monoclinic ZrO2 (P21/c), Ga on Zr's site next to Ta on Zr's site
functional: r2SCAN
remark: some electrons of Ga_Zr–Ta_Zr(-3) may be the host's own
(−1/−3) defect level above the top of the valence band: 4.47 eV

orthorhombic BaB2Se4 (Cccm, no. 66), B on the Se site, site 8l at 0.25 0.89 0, in the growth that favours it most
functional: r2SCAN+rVV10 with HSE06 band edges
remark: further charges may be stable
defect formation energy E^f for a mid-gap Fermi level: 3.39 eV

wurtzite gallium nitride (P6_3mc, no. 186), P–Ga defect pair (P_{N}–Ga_{i})
functional: HSE06
binding energy of the complex for P_{N}⁰ + Ga_{i}⁺³ → (P_{N}–Ga_{i})⁺³ (positive means attraction): 0.58 eV
binding energy of the complex for P_{N}⁰ + Ga_{i}⁺¹ → (P_{N}–Ga_{i})⁺¹ (positive means attraction): 0.63 eV

monoclinic Cs(NH3)OH(010) (P2_1/c, no. 14), top layer H, then NH, from the bulk band edges
functional: HSE06
conduction band minimum below the vacuum level: -0.27 eV

orthorhombic TlAlSiO4 (Pnma, no. 62), O self-interstitial
functional: r2SCAN with HSE06 band edges
(+2/+1) defect level above the top of the valence band: 1.03 eV
(+2/+1) defect level below the bottom of the conduction band: 3.80 eV
(+1/0) defect level above the top of the valence band: 1.05 eV
(+1/0) defect level below the bottom of the conduction band: 3.77 eV
(0/−1) defect level above the top of the valence band: 2.44 eV
(0/−1) defect level below the bottom of the conduction band: 2.38 eV

Ti6Sn2O (P-3m1), dilute Pd solute
functional: r2SCAN
remark: it replaces Sn
enthalpy of solution at saturation: 0.62 eV
solute-induced volume change: -6.1 Å³ per solute atom

monoclinic CuBS2(10-1) (P2_1, no. 4), top layer B, then S, from the bulk band edges
functional: r2SCAN
ionisation energy: 5.72 eV

tetragonal Ag2MgGeO4 (I-4, no. 82), Ge on the Mg site
functional: HSE06
remark: further charges may be stable
(+2/+1) defect level above the top of the valence band: 1.79 eV
(+2/+1) defect level below the bottom of the conduction band: 0.19 eV
(+1/0) defect level above the top of the valence band: 1.93 eV
(+1/0) defect level below the bottom of the conduction band: 0.05 eV

LaTi0.25Cr0.75O3 (Pnma, no. 62), random alloy
functional: r2SCAN+U
formation energy from the elements: -3.29 eV per atom

FeB-type titanium monosilicide, dilute Ni solute
functional: r2SCAN
remark: it replaces Si
enthalpy of solution at saturation: 1.32 eV
solute-induced volume change: 0.0 Å³ per solute atom

β-Y2Si2O7 (C2/m), interstitial H
functional: r2SCAN with HSE06 band edges
(+1/−1) defect level above the top of the valence band: 4.22 eV
(+1/−1) defect level below the bottom of the conduction band: 2.38 eV

cubic CaPd4Ag(100) (F-43m, no. 216), top layer 2 Pd, then Ca and, on the other side, top layer Ag, then 2 Pd
functional: r2SCAN
mean specific surface energy: 1.36 J m-2
mean tensile surface stress τ (in-plane average): 1.1 N/m